Boltzmann equation in PET-MAD, on a structure that the potential relaxed and DFT didn't predicts that BeSO4 (I-4) (temperature: 300) has an average lattice thermal conductivity at 300 K from the Boltzmann transport equation with a machine-learned potential of 14.77 W/(m K), a highest principal lattice thermal conductivity at 300 K from the Peierls–Boltzmann equation with a machine-learned force field of 15.52 W/(m K), a κ_L along the lowest-κ direction at 300 K (MLIP, BTE) of 13.28 W/(m K), a ratio of κ_L along the most conductive direction to that along the least conductive at 300 K (Boltzmann transport, ML interatomic potential) of 1.17, an isotopically pure mean κ_L at 300 K (MLIP, BTE) of 14.81 W/(m K) and an avg. phonon linewidth/frequency (300 K, BTE, ML potential) of 1.28 %.